Computed values

r²SCAN gives a (100) slab of tetragonal Y4AsTe3 (I4/mmm, tetragonal) (film thickness 9.0 Å) (remark: doubtful) a density of states within about 0.2 eV of the Fermi energy of 0.438 states/eV per atom.

r²SCAN predicts that a (11-20) slab of hexagonal Ga4MgSr (P-6m2, hexagonal) (film thickness 6.6 Å) has a density of states within about 0.2 eV of the Fermi energy of 0.472 states/eV per atom.

rev-vdW-DF2 gives a (110) slab of monoclinic PtLaGe3 (P2/m, monoclinic) (film thickness 12.0 Å) a density of states within about 0.2 eV of the Fermi energy of 0.378 states/eV per atom.

GGA-PBEsol predicts that the (010) surface of Ba3In4Ge2 (C2/m) (4.8 Å film) has a density of states within about 0.2 eV of the Fermi energy of 0.891 states/eV per atom.

r²SCAN gives orthorhombic Sn2Zn2La3 (Immm, orthorhombic) a density of states within about 0.2 eV of the Fermi energy of 0.715 states/eV per atom.

DFT-LDA gives a (101) slab of MoSi2-type PdTi2 (film thickness 14.7 Å) a density of states within about 0.2 eV of the Fermi energy of 0.956 states/eV per atom.

GGA-PBEsol predicts that a (110) slab of tetragonal Ir5VNb4 (P4/mmm, tetragonal) (film thickness 8.0 Å) has a density of states within about 0.2 eV of the Fermi energy of 1.124 states/eV per atom.

optPBE-vdW gives hexagonal Y2TeSe (P6_3/mmc, hexagonal) a density of states within about 0.2 eV of the Fermi energy of 0.317 states/eV per atom.

rev-vdW-DF2 predicts that a (111) slab of cubic Zn3Mo (Pm-3m, cubic) (film thickness 6.6 Å) has a density of states within about 0.2 eV of the Fermi energy of 0.900 states/eV per atom.

r²SCAN gives a (10-11) slab of rhombohedral Co2Sb3 (R-3c, rhombohedral) (film thickness 10.5 Å) a density of states within about 0.2 eV of the Fermi energy of 0.811 states/eV per atom.

r²SCAN predicts that a (100) film of Mg3Si2 (about 8 Å thick, with Li for the outermost Mg) has a density of states within about 0.2 eV of the Fermi energy of 0.302 states/eV per atom.

r²SCAN predicts that tetragonal Zn4AgPd5 (P4/mmm, tetragonal) has a density of states within about 0.2 eV of the Fermi energy of 0.229 states/eV per atom.

r2SCAN+rVV10+SOC predicts that a (001) slab of tetragonal Sn2In (I4/mmm, tetragonal) (film thickness 14.7 Å) (remark: doubtful) has a density of states within about 0.2 eV of the Fermi energy of 0.567 states/eV per atom.

GAM predicts that a (110) slab of tetragonal Ru3Ti2Zr (P4/mmm, tetragonal) (film thickness 4.4 Å) has a density of states within about 0.2 eV of the Fermi energy of 0.897 states/eV per atom.

optPBE-vdW predicts that a (110)-oriented film of Pd3Ca2 (≈9 Å thick, Ca → La substitution at the outermost Ca sites) has a density of states within about 0.2 eV of the Fermi energy of 0.414 states/eV per atom.

HSEsol predicts that a (10-10) slab of rhombohedral Ga3Rh4Sc (R-3m, rhombohedral) (film thickness 6.2 Å) has a density of states within about 0.2 eV of the Fermi energy of 0.377 states/eV per atom.